Simulation summary

crystal; symmetry; functional; result
tetragonal TiNbMoGa; P4mm; DFT-r2SCAN; formation energy per atom -0.3 eV/atom
tetragonal SrIr₂Sn₂; I4/mmm; DFT-r2SCAN; "5d-projected electron count per Ir site in the occupied bands 8.2; mean energy of the filled iridium 5d states measured from the Fermi level -2.85 eV; 5s-projected electron count per Sn site in the occupied bands 1.4; mean energy of the filled tin 5s states measured from the Fermi level -8.06 eV; 5p-projected electron count per Sn site in the occupied bands 2.8; mean energy of the filled tin 5p states measured from the Fermi level -3.67 eV"
orthorhombic BaSn₂Bi; Cmcm; r2SCAN+rVV10; "Drude plasma energy ħΩ_p 4.38 eV; rms Fermi velocity ⟨v_F²⟩^(1/2) 6.42 ×10⁵ m/s; figure of merit ρ_0λ 18.4 ×10⁻¹⁶ Ω m²; plasma frequency along the direction where it is lowest 2.99 eV; maximum plasma energy ħω_p 5.75 eV; resistivity scaling figure of merit ρλ for the best axis 12.1 ×10⁻¹⁶ Ω m²"
orthorhombic europium monosilicide (EuSi); Cmcm; DFT-r2SCAN; "ρλ product along the least favorable axis 37.9 ×10⁻¹⁶ Ω m²; transport spin polarization 7 %"